hydrogen at the Σ7 (321)[-111] symmetric tilt grain boundary in body-centered cubic tungsten, one solute atom per 0.94 nm²; RPBE (remark: the same calculation in r2SCAN missed its lab check); impurity segregation energy at the preferred site with respect to an interstitial position in bulk W (negative = exothermic): -0.96 eV